[ωB97M-V//ωB97X-D3(BJ)] vapor-phase conversion of GeCl₄ and In(CH₃)₃ into GeCl₃CH₃ and In(CH₃)₂Cl by exchange of ligands (remark: not checked against measurements): heat of reaction ΔH at 298 K = -112.3 kJ/mol, Gibbs free energy of reaction at 100 °C and 1 bar = -113.8 kJ/mol, Gibbs free energy of reaction at 200 °C and 1 bar = -114.4 kJ/mol, Gibbs free energy of reaction at 300 °C and 1 bar = -115.0 kJ/mol, Gibbs free energy of reaction at 400 °C and 1 bar = -115.7 kJ/mol
[HISS] an O vacancy with added 2 F near the interface of Al2O3 on Ge(001), 0.4 Å into the amorphous Al2O3 from interface 1, the upper (001) face of Ge against Al2O3 (remark: one site in one model; not checked against measurements): binding energy of 2 F relative to free atoms (positive = bound), in charge state 0 before and after = 8.83 eV, binding energy of 2 F atoms with respect to free atoms, positive for bound, Fermi level at the Ge valence-band edge = 8.83 eV, binding energy relative to 2 free F atoms (positive if bound), Fermi level at mid-gap of Ge = 8.83 eV, energy released on binding 2 free F atoms, E_F = E_CBM of Ge = 8.83 eV
[BEEF-vdW on rescaled rev-vdW-DF2 geometries] Sb in place of one Ti atom 1.3 Å below the Si-terminated C49-TiSi2(021) surface, axes a < c < b, Sb relaxes off the site (remark: the same calculation in rev-vdW-DF2 missed its lab check on pure metals; the real surface would probably be partly covered by its own adatoms): ΔE for host + SbH₃(g) → host with Sb in place of one Ti + 3/2 H₂(g) + Ti(s) = 0.97 eV
[harmonic transition-state theory on RPBE//rev-vdW-DF2] CN dissociation (CN* → C* + N*) on Mo(321) with atomic carbon preadsorbed at 9.0 nm⁻², supercell area of 1.11 nm² (remark: the surface itself rearranges; the search may have missed a lower arrangement of the layer; may include a further rebuilding of the surface): log10 k_fwd (s⁻¹) at 200 °C = -2.5, log10 k_fwd (s⁻¹) at 300 °C = 0.2, log10 k_fwd (s⁻¹) at 400 °C = 2.1, log10 of the reverse rate constant in s⁻¹ at 300 °C, per site at unit coverages = -5.5